{"formula": "S", "sg": "P3221", "case": "-0.75% uniaxial strain along [0001]", "xc": "DFT (LDA)", "remark": "doubtful: it relaxed to a cell whose proportions differ from the given one's by over 8%; without LO-TO splitting", "highest zone-center phonon [cm⁻¹]": 495, "expt.": "unstrained S (orthorhombic (rhombic), Fddd): highest zone-centre phonon = 473 cm⁻¹ (polycrystal, 300 K, Raman-active Ag internal mode, Raman scattering)"}
{"formula": "ZrPtSn", "sg": "F-43m", "case": "+3% uniaxial strain along [001], other dimensions held", "xc": "BEEF-vdW", "remark": "without LO-TO splitting", "highest zone-center phonon [cm⁻¹]": 173}
{"formula": "Al2NP", "sg": "Pmn21", "case": "at 6 GPa", "xc": "DFT (r2SCAN)", "remark": "without LO-TO splitting", "highest zone-center phonon [cm⁻¹]": 670}
{"formula": "In3GaP3As", "sg": "Pm, no. 6", "xc": "PET-MAD-S 1.6 (machine-learned potential)", "remark": "without LO-TO splitting", "highest zone-center phonon [cm⁻¹]": 341}
{"formula": "ScFeO3", "sg": "Amm2", "xc": "DFT (r2SCAN)", "remark": "not the ground state; without LO-TO splitting", "highest zone-center phonon [cm⁻¹]": 691}
{"formula": "FePdCu2", "sg": "P4mm, no. 99", "xc": "MACE-MPA-0 (machine-learned potential)", "remark": "without LO-TO splitting", "highest zone-center phonon [cm⁻¹]": 228}
{"formula": "MgMoSe4", "sg": "P2/c, no. 13", "xc": "DFT (PBEsol)", "remark": "without LO-TO splitting", "highest zone-center phonon [cm⁻¹]": 267}
{"formula": "InGaAlVAs4", "sg": "Pm", "xc": "DFT (PBEsol)", "remark": "without LO-TO splitting", "highest zone-center phonon [cm⁻¹]": 344}